monoclinic La₄RuZn₂ (space group C2/m) | rev-vdW-DF2 | electronic density of states near the Fermi level (within about 0.2 eV) 0.943 states/eV per atom
Mg4Sc5Al (space group P4/mmm), (110) surface, 9.9 Å film | HISS | electronic density of states near the Fermi level (within about 0.2 eV) 0.895 states/eV per atom
Ti2VSi3 (space group Amm2), (010) surface, 3.7 Å film | r2SCAN meta-GGA (remark: doubtful) | electronic density of states near the Fermi level (within about 0.2 eV) 0.523 states/eV per atom | spin polarization P close to the Fermi level -20.60 % | largest single-site spin moment (m_max) 1.509 Bohr magnetons
V3Mo3Si2 (space group R32), (10-10) surface, 3.9 Å film | r2SCAN meta-GGA | electronic density of states near the Fermi level (within about 0.2 eV) 0.969 states/eV per atom